Calculated properties

formula & system & method & remark & result \\
\hline
a-Ga-Zn-O (cation ratio Ga:Zn = 5:1) & Ga atom (bonded to 4 O; 2.59 Å from the defect) at an O vacancy (charge 0; the missing O was bonded to 3 Ga; nearest metals Ga at 1.4 Å, Ga at 1.6 Å, Ga at 2.6 Å, Ga at 3.3 Å and Ga at 3.3 Å) & HSE06 on r2SCAN geometries & such values missed their lab check; a learned potential made the glass; includes a lasting rearrangement of the glass & nuclear quadrupole coupling constant C_Q of ⁷¹Ga 20.5 MHz \\
amorphous 1:3:6 indium-gallium-zinc oxide & Ga atom (bonded to 4 O; 2.78 Å from the defect) at an O vacancy (charge +2; the missing O was bonded to 1 Ga and 2 Zn; nearest metals Zn at 1.8 Å, Ga at 2.4 Å, Zn at 2.5 Å, Zn at 2.7 Å and Ga at 2.8 Å) & HSE06 on r2SCAN geometries & such values missed their lab check; a learned potential made the glass; includes a lasting rearrangement of the glass & nuclear quadrupole coupling constant C_Q of ⁷¹Ga 12.3 MHz \\
a-In-Ga-O (cation ratio In:Ga = 1:1) & Ga atom (bonded to 5 O; to 4 O without the defect; 3.79 Å from the defect) at an O vacancy with one H 3.3 Å away (charge -1; as H on metal; the missing O was bonded to 1 In and 2 Ga; the metals nearest to the vacant site are In at 1.5 Å, Ga at 1.7 Å, Ga at 2.7 Å, Ga at 3.5 Å and In at 3.7 Å) & HSE06 on r2SCAN geometries & such values missed their lab check; a learned potential made the glass; metals trap two of the electrons, and in HSE06 such forms are almost never as stable as charge +1 & nuclear quadrupole coupling constant C_Q of ⁷¹Ga -10.2 MHz \\
amorphous Ga2O3 & Ga atom (bonded to 5 O at 1.88 to 2.00 Å) (the higher in coupling of 2 such), defect-free, quenched sample 5 & LAK on r2SCAN geometries & such values missed their lab check; a learned potential made the glass; the sign means little, as η is near 1 & nuclear quadrupole coupling constant C_Q of ⁷¹Ga 20.7 MHz \\
a-Ga-Zn-O (cation ratio Ga:Zn = 2:1) & Ga atom (bonded to 4 O at 1.87 to 1.94 Å), defect-free, quenched sample 6 & LAK on r2SCAN geometries & such values missed their lab check; a learned potential made the glass & nuclear quadrupole coupling constant C_Q of ⁷¹Ga 30.0 MHz \\
amorphous 1:4:1 indium-gallium-zinc oxide & Ga atom (bonded to 5 O; 3.77 Å from the defect) at an O vacancy (charge +2; the missing O was bonded to 2 Ga and 1 Zn; nearest metals Ga at 1.6 Å, Ga at 2.4 Å, Zn at 2.7 Å, Ga at 3.0 Å and Ga at 3.5 Å) & HSE06 on r2SCAN geometries & such values missed their lab check; a learned potential made the glass; includes a lasting rearrangement of the glass & nuclear quadrupole coupling constant C_Q of ⁷¹Ga -12.0 MHz \\
amorphous 1:2:1 indium-gallium-zinc oxide & Ga atom (bonded to 5 O; to 4 O without the defect; 2.34 Å from the defect) at interstitial H (charge -1; as a hydroxyl; nearest metals Ga at 2.3 Å, Ga at 2.3 Å, Zn at 2.8 Å, Zn at 3.0 Å and In at 3.0 Å) & HSE06 on r2SCAN geometries & such values missed their lab check; a learned potential made the glass; metals trap two of the electrons, and in HSE06 such forms are almost never as stable as charge +1; includes a lasting rearrangement of the glass & nuclear quadrupole coupling constant C_Q of ⁷¹Ga 17.6 MHz \\
amorphous In-Ga-Zn oxide (In:Ga:Zn = 5:1:3) & Ga atom (bonded to 4 O; 2.62 Å from the defect) at interstitial H (charge -1; as a hydroxyl; nearest metals Zn at 2.6 Å, In at 2.6 Å, Ga at 2.6 Å, Zn at 2.6 Å and Ga at 2.7 Å) & LAK on r2SCAN geometries & such values missed their lab check; a learned potential made the glass; it may ionize in a larger cell; metals trap two of the electrons, and in HSE06 such forms are almost never as stable as charge +1; includes a lasting rearrangement of the glass & nuclear quadrupole coupling constant C_Q of ⁷¹Ga 10.1 MHz \\
a-In-Ga-O (cation ratio In:Ga = 1:2) & Ga atom (bonded to 4 O; 1.78 Å from the defect) at an O vacancy with one H 3.4 Å away (charge +1; as H on metal; the missing O was bonded to 1 In and 3 Ga; the metals nearest to the vacant site are Ga at 1.8 Å, Ga at 2.0 Å, Ga at 2.2 Å, In at 2.7 Å and Ga at 3.3 Å) & HSE06 on r2SCAN geometries & such values missed their lab check; a learned potential made the glass & nuclear quadrupole coupling constant C_Q of ⁷¹Ga 30.1 MHz \\
a-Ga-Zn-O (cation ratio Ga:Zn = 1:2) & Ga atom (with a share of the trapped electrons; neighbours O at 1.84, 1.89 and 1.96 Å; nearest metal Zn at 2.52 Å; 1.59 Å from the defect) at an O vacancy holding one H (charge -1; as H on metal; the missing O was bonded to 1 Ga and 2 Zn; nearest metals Zn at 1.4 Å, Ga at 1.6 Å, Zn at 2.3 Å, Zn at 3.2 Å and Zn at 3.3 Å) & DFT-r2SCAN & such values missed their lab check; a learned potential made the glass; metals trap two of the electrons, and in HSE06 such forms are almost never as stable as charge +1 & nuclear quadrupole coupling constant C_Q of ⁷¹Ga -22.1 MHz; quadrupolar asymmetry 0.79 \\
a-Ga-Zn-O (cation ratio Ga:Zn = 1:5) & Ga atom (bonded to 4 O at 1.82 to 1.91 Å), defect-free, quenched sample 5 & r2SCAN with semicore states & such values missed their lab check; a learned potential made the glass & nuclear quadrupole coupling constant C_Q of ⁷¹Ga -18.5 MHz \\
amorphous 2:3:1 indium-gallium-zinc oxide & Ga atom (bonded to 4 O; 3.24 Å from the defect) at an O vacancy (charge +2; the missing O was bonded to 1 In and 2 Ga; nearest metals Ga at 1.9 Å, Ga at 2.3 Å, In at 2.5 Å, In at 3.0 Å and Ga at 3.2 Å) & DFT-r2SCAN & such values missed their lab check; a learned potential made the glass & nuclear quadrupole coupling constant C_Q of ⁷¹Ga 23.7 MHz; quadrupolar asymmetry 0.45 \\
amorphous In-Ga-Zn oxide (In:Ga:Zn = 2:1:1) & Ga atom (bonded to 5 O; 2.54 Å from the defect) at interstitial H (charge -1; as a hydroxyl; nearest metals In at 2.4 Å, Ga at 2.5 Å, In at 2.8 Å, In at 2.8 Å and In at 3.2 Å) & LAK on r2SCAN geometries & such values missed their lab check; a learned potential made the glass; it may ionize in a larger cell; metals trap two of the electrons, and in HSE06 such forms are almost never as stable as charge +1; includes a lasting rearrangement of the glass & nuclear quadrupole coupling constant C_Q of ⁷¹Ga -22.2 MHz \\
amorphous 3:1:2 indium-gallium-zinc oxide & Ga atom (bonded to 4 O; 3.41 Å from the defect) at an O vacancy holding two H (charge +2; as one H on metal and a hydroxyl; the missing O was bonded to 1 In and 2 Zn; nearest metals Zn at 1.9 Å, Zn at 2.0 Å, In at 2.1 Å, In at 3.3 Å and Ga at 3.4 Å) & DFT-r2SCAN & such values missed their lab check; a learned potential made the glass & nuclear quadrupole coupling constant C_Q of ⁷¹Ga 21.3 MHz; quadrupolar asymmetry 0.20 \\
a-In-Ga-O (cation ratio In:Ga = 1:5) & Ga atom (bonded to 5 O at 1.88 to 2.05 Å), defect-free, quenched sample 3 & LAK on r2SCAN geometries & such values missed their lab check; a learned potential made the glass; the sign means little, as η is near 1 & nuclear quadrupole coupling constant C_Q of ⁷¹Ga 22.5 MHz \\
amorphous 3:2:1 indium-gallium-zinc oxide & Ga atom (bonded to 5 O at 1.83 to 2.22 Å) (the lower in coupling of 2 such), defect-free, quenched sample 4 & LAK on r2SCAN geometries & such values missed their lab check; a learned potential made the glass & nuclear quadrupole coupling constant C_Q of ⁷¹Ga -24.4 MHz \\
amorphous Ga-Zn oxide (Ga:Zn = 1:1) & Ga atom (bonded to 4 O; 2.40 Å from the defect) at an O vacancy holding two H (charge +2; as one H on metal and a hydroxyl; the missing O was bonded to 2 Ga and 1 Zn; nearest metals Ga at 1.7 Å, Ga at 1.9 Å, Zn at 2.3 Å, Zn at 2.7 Å and Ga at 3.4 Å) & DFT-r2SCAN & such values missed their lab check; a learned potential made the glass & nuclear quadrupole coupling constant C_Q of ⁷¹Ga 17.0 MHz; quadrupolar asymmetry 0.55 \\
a-In-Ga-O (cation ratio In:Ga = 3:1) & Ga atom (bonded to 5 O; 3.13 Å from the defect) at an O vacancy holding one H (charge -1; as H on metal; the missing O was bonded to 3 In and 1 Ga; nearest metals In at 1.9 Å, In at 2.0 Å, Ga at 2.1 Å, In at 2.7 Å and Ga at 3.7 Å) & HSE06 on r2SCAN geometries & such values missed their lab check; a learned potential made the glass; it may ionize in a larger cell; metals trap two of the electrons, and in HSE06 such forms are almost never as stable as charge +1; the sign means little, as η is near 1 & nuclear quadrupole coupling constant C_Q of ⁷¹Ga 9.7 MHz \\
amorphous InGaZnO4 (cooled at 3 K/ps) & Ga atom (bonded to 4 O at 1.81 to 1.96 Å), defect-free, quenched sample 6 & LAK on r2SCAN geometries & such values missed their lab check; a learned potential made the glass & nuclear quadrupole coupling constant C_Q of ⁷¹Ga -26.0 MHz \\
amorphous In-Ga-Zn oxide (In:Ga:Zn = 4:1:1) & Ga atom (bonded to 5 O; 3.61 Å from the defect) at an O vacancy (charge 0; the missing O was bonded to 3 In; nearest metals In at 1.7 Å, In at 2.1 Å, In at 2.5 Å, In at 3.1 Å and In at 3.1 Å) & HSE06 on r2SCAN geometries & such values missed their lab check; a learned potential made the glass; it may ionize in a larger cell & nuclear quadrupole coupling constant C_Q of ⁷¹Ga -17.2 MHz \\
amorphous In-Ga oxide (In:Ga = 2:1) & Ga atom (bonded to 5 O at 1.88 to 2.06 Å), defect-free, quenched sample 8 & r2SCAN with semicore states & such values missed their lab check; a learned potential made the glass & nuclear quadrupole coupling constant C_Q of ⁷¹Ga -19.8 MHz \\